With r²SCAN+rVV10, we obtain for monoclinic manganese aluminum arsenide Mn3AlAs3 [Cm] (remark: the magnetic order is undecided) a magnetic moment per atom of 0.71 μ_B/atom.
Calculations on hexagonal radium tin tungsten oxide RaSnWO6 [P63/mmc] with DFT (r2SCAN) yield a formation energy of -2.14 eV atom⁻¹.
Calculations on hexagonal Mn-Co-Ru compound Mn3CoRu4 [P63/mmc] with DFT (r2SCAN) yield a theoretical VBM–CBM gap of 0.00 eV.
With r²SCAN+U, we obtain for orthorhombic Al2O8SiV3 [Amm2] a theoretical smallest valence-to-conduction band separation at the same k-point of 1.92 eV.